Relaxed structures from a DFT study of C on Al's site next to Ga on Al's site in Al2O3 (R-3c)

They can include metastable forms, forms that only their symmetry keeps from distorting, and reference structures, such as a clean host or a free molecule. Many lattices were held, and may come from another functional. Learned potentials proposed many of the starting structures, and made any amorphous part.

A supercell with the defect (74 Al, 1 C, 1 Ga and 114 O atoms, charge +3, net moment 2 μB), relaxed in HSE06:
190
Lattice="4.7596 10.9917 -4.3321 7.1393 -9.6178 -4.3321 -11.8989 -1.374 -4.3321" pbc="T T T"
Al -0.001 0.008 -11.094
Al 0.027 -2.732 -10.617
Al -2.37 1.396 -10.604
Al 2.372 1.375 -10.586
O -3.118 -2.858 -9.766
O -0.713 -1.262 -9.805
O -3.328 0.022 -9.79
O -0.715 1.286 -9.778
O 1.657 2.877 -9.752
O -0.913 4.148 -9.76
O -3.1 5.398 -9.756
O -3.129 -5.381 -9.75
O -0.907 -4.092 -9.703
O 1.652 -2.869 -9.741
O 4.023 -1.27 -9.732
O 1.458 -0.004 -9.742
O 6.206 -0.006 -9.742
O 4.023 1.26 -9.736
O -3.102 2.867 -9.74
Al -2.353 -1.333 -8.979
Al -4.801 -5.503 -8.912
Al 0.028 -5.524 -8.89
Al 2.377 -1.384 -8.906
Al 7.13 -1.374 -8.908
Al 4.763 2.745 -8.902
Al -4.758 2.779 -8.911
Al 0.01 2.765 -8.927
Al -2.402 6.872 -8.901
Al -2.439 -4.225 -8.47
Al 0.015 0.002 -8.461
Al -4.844 0.08 -8.501
Al -4.759 -8.234 -8.412
Al 2.4 -4.137 -8.437
Al 4.744 -0.004 -8.406
Al 9.519 0.006 -8.406
Al -2.373 4.149 -8.442
Al 2.391 4.108 -8.418
Al -4.761 8.243 -8.423
O -1.513 -2.771 -7.816
O -3.983 -1.435 -7.794
O -1.643 -0.16 -7.74
O -3.836 -9.61 -7.586
O -1.652 -8.36 -7.577
O -6.411 -8.338 -7.588
O 0.738 -6.784 -7.58
O -4.027 -6.729 -7.581
O -6.212 -5.463 -7.575
O -1.45 -5.516 -7.587
O 3.311 -5.516 -7.597
O 0.761 -4.282 -7.579
O 5.478 -4.22 -7.587
O -6.461 -2.639 -7.576
O 3.082 -2.642 -7.571
O 7.852 -2.632 -7.593
O 0.878 -1.385 -7.552
O 5.672 -1.369 -7.569
O 10.443 -1.375 -7.588
O -6.437 -0.114 -7.586
O 3.084 -0.118 -7.572
O 7.86 -0.112 -7.586
O -4.068 1.437 -7.565
O 0.714 1.492 -7.582
O 5.491 1.474 -7.568
O 10.245 1.497 -7.595
O -6.207 2.741 -7.577
O 3.303 2.741 -7.577
O -1.409 2.819 -7.608
O 8.066 2.767 -7.603
O -4.011 3.987 -7.574
O 0.75 4.032 -7.585
O 5.489 4.001 -7.582
O -6.413 5.604 -7.571
O -1.639 5.634 -7.601
O 3.125 5.608 -7.574
O -3.848 6.857 -7.585
O 0.95 6.906 -7.624
O -6.408 8.133 -7.6
O -1.705 8.14 -7.564
O -4.043 9.729 -7.578
O -4.014 -4.183 -7.539
Ga -2.298 1.335 -6.901
Al -4.86 -2.758 -6.76
Al 0.058 -2.827 -6.785
Al 9.493 -2.724 -6.775
Al 7.163 1.397 -6.788
Al -7.129 -6.858 -6.749
Al -2.373 -6.878 -6.739
Al 2.391 -6.887 -6.75
Al 4.742 -2.743 -6.746
Al -7.145 1.377 -6.739
Al 2.363 1.376 -6.743
Al -4.759 5.477 -6.744
Al 0.005 5.502 -6.747
Al 4.769 5.467 -6.712
Al -2.419 9.623 -6.706
Al -4.738 -5.493 -6.252
Al 0.01 -5.529 -6.256
Al 4.754 -5.484 -6.262
Al -7.176 -1.364 -6.258
Al 2.361 -1.357 -6.257
Al 7.128 -1.385 -6.272
Al 4.743 2.742 -6.261
Al -9.514 2.751 -6.259
Al 0.014 2.769 -6.265
Al 7.146 6.868 -6.256
Al 2.368 -9.63 -6.22
Al -4.752 2.721 -6.246
Al -2.395 6.864 -6.248
Al 2.391 6.87 -6.223
O -3.014 -2.521 -5.497
O 4.024 -9.732 -5.416
O 1.652 -8.135 -5.425
O 6.408 -8.118 -5.413
O -0.92 -6.867 -5.407
O 3.834 -6.874 -5.442
O -3.086 -5.569 -5.417
O 1.651 -5.605 -5.416
O 6.4 -5.6 -5.411
O -5.41 -3.958 -5.393
O -0.722 -3.975 -5.436
O 4.013 -4.004 -5.422
O -8.062 -2.749 -5.416
O 1.37 -2.705 -5.4
O 6.205 -2.741 -5.407
O -10.253 -1.488 -5.426
O -5.456 -1.512 -5.431
O 4.005 -1.486 -5.415
C -2.372 -1.391 -5.442
O -1.079 -1.392 -5.415
O -3.034 -0.29 -5.4
O -7.871 0.111 -5.408
O 1.607 0.11 -5.411
O 6.41 0.091 -5.376
O -5.663 1.331 -5.411
O -10.441 1.387 -5.409
O -0.933 1.369 -5.397
O 3.821 1.366 -5.414
O -3.115 2.549 -5.382
O -7.857 2.636 -5.415
O 1.646 2.638 -5.411
O 6.398 2.657 -5.43
O -5.479 4.215 -5.418
O -0.732 4.238 -5.422
O 4.028 4.234 -5.406
O -3.3 5.479 -5.423
O 1.456 5.505 -5.422
O 6.22 5.504 -5.407
O -0.726 6.766 -5.437
O 4.036 6.759 -5.412
O 1.653 8.356 -5.415
O 6.402 8.358 -5.437
O 3.834 9.622 -5.419
Al 4.758 -8.232 -4.578
Al 2.381 -4.132 -4.574
Al -9.529 0.001 -4.568
Al 4.714 -0.008 -4.563
Al -2.376 4.122 -4.581
Al 2.374 4.128 -4.572
Al 4.763 8.245 -4.579
Al -2.308 -4.178 -4.519
Al -4.836 -0.04 -4.509
Al 0.011 0.084 -4.508
Al 2.379 -6.86 -4.097
Al 4.731 -2.75 -4.105
Al -7.156 1.364 -4.086
Al 2.38 1.396 -4.087
Al -0.012 5.497 -4.096
Al 4.76 5.494 -4.075
Al -4.859 -2.761 -3.984
Al 0.043 -2.819 -4.004
Al -2.335 1.457 -4.028
O 3.117 -5.378 -3.253
O -1.632 -2.851 -3.255
O 3.078 -2.855 -3.267
O 0.68 -1.258 -3.289
O -4.011 1.209 -3.291
O 0.932 -4.161 -3.239
O -4.041 -1.304 -3.246
O -6.227 -0.02 -3.24
O -1.48 0.021 -3.244
O 3.275 0.005 -3.248
O 0.726 1.277 -3.233
O -1.624 2.896 -3.237
O 3.106 2.872 -3.245
O 0.927 4.137 -3.249
O 3.113 5.404 -3.227
Al -2.381 -1.37 -2.358
Al 2.36 -1.372 -2.411
Al 0.017 2.775 -2.383
Al -0.009 0.018 -1.888
